[ωB97M-V//ωB97X-D3(BJ)] gaseous VO(OH)2, name: dihydroxooxovanadium (remark: not checked against measurements; unsure, as CCSD(T) disagrees): vertical ionization energy = 9.33 eV